compound & space group & case & functional & remark & result & experiment \\
\hline
hexagonal Cd2In2O5 & #194 & - & GGA-PBE & without LO-TO splitting & ω_max(Γ) 551 cm^-1 & - \\
cubic In2Os2O7 & #227 & in the unit cell of Bi2Os2O7 & r²SCAN & - & mean density of states in a window of roughly ±0.4 eV centred on EF 0.287 states/eV per atom; spin polarization around the Fermi energy -93.36 %; largest atomic spin magnetic moment 1.624 μB & - \\
Sc3GaN4 & Fmmm & - & PET-OMat-S (machine-learned potential) & - & relative energy E_rel (reference: Pmmm ordering) 2.979 meV per atom & - \\
monoclinic TiVWGe6 & #3 & - & MACE-MPA-0 (machine-learned potential) & - & bulk modulus B 157 GPa & - \\
trigonal YScInN3 & #156 & - & PET-OMAD-S (machine-learned potential) & - & heat of formation -1.24 eV atom⁻¹ & - \\
Ag3In4 & I4/mmm & +1.5% uniaxial strain along [001], other dimensions held & GGA-PBEsol & - & calculated bandgap energy 0.00 eV & - \\
trigonal Al3PAs2 & #156 & - & rSCAN & - & me* 0.32 m_0 & - \\
rock-salt lead telluride & - & - & HSE & - & calculated bandgap energy 1.24 eV & band gap 0.3 eV (298 K) \\
Zr2Ru2AsP & P-6 & - & MACE-MPA-0 (machine-learned potential) & - & heat of formation -0.98 eV atom⁻¹ & - \\
WMoCuAl5 & P4/mmm & -0.8% biaxial strain in the (001) plane & PW91 & - & strain energy 2.178 meV per atom; average of the two in-plane principal stresses (tension taken as positive) -2.995 GPa & - \\
paratellurite (tellurium dioxide) & - & uniaxial strain ∥ [110]: -1.2% & GGA-PBE & - & me* 0.75 m_0 & - \\
tetragonal NaSr2SiI & #99 & [100], [001] shear strain component = +4.5% & HSE & - & calculated smallest direct gap 0.302 eV & - \\